Calculated properties

(11-20) KVSe<sub>2</sub> surface in P6<sub>3</sub>/mmc, No. 194, film thickness 3.5 Å by HSE06 => largest on-site spin moment 2.017 μ_B